Simulation summary

crystal, space group, functional, result, observed
monoclinic Tm2O3, -, r2SCAN meta-GGA, theoretical density 9.90 g/cm³; decomposition energy (negative if stable) 39 meV/atom, Tm2O3 (Ia-3): density = 8.9 g/cm³
zinc-blende AlSb, -, r²SCAN+rVV10, theoretical density 4.23 g/cm³; decomposition energy (negative if stable) -238 meV/atom; cohesion energy 3.51 eV/atom, "density = 4.26 g/cm³ (300 K), cohesive energy = 160 kcal/mol"
Cu7Al, Fm-3m, r2SCAN meta-GGA, theoretical density 8.32 g/cm³; decomposition energy (negative if stable) 9 meV/atom; cohesion energy 3.95 eV/atom; density of states at the Fermi energy 0.25 per eV per atom, -
rhombohedral ordered ZnIn0.5Al1.5O4, No. 166, r2SCAN meta-GGA, theoretical density 5.27 g/cm³; cohesion energy 5.32 eV/atom, -